| Compound | Symmetry | Case | Theory | Remark | Result | observed |
|---|---|---|---|---|---|---|
| rock salt CaSe | - | (001) face, film thickness 11.8 Å | PBE | - | computed band gap 2.23 eV | bulk CaSe (NaCl type, Fm-3m): band gap = 3.85 eV (single crystal, 2 K, indirect, X conduction band to Gamma valence band) |
| orthorhombic BaPd2SbBi | Pmm2 | (010) face, film thickness 17.1 Å | r2SCAN | - | work function Φ 3.79 eV | - |
| monoclinic BAl3P4 | Cc | - | PBEsol | - | formation energy per atom -0.39 eV/atom | - |
| trigonal SnGeSi | P3m1 | neutral silicon-on-tin antisite (next to 1 Ge and 3 Si), 24 atoms per supercell, pure elements as reference | TPSS | doubtful: it includes the strain energy of another functional's geometry | formation energy E_f -0.20 eV | - |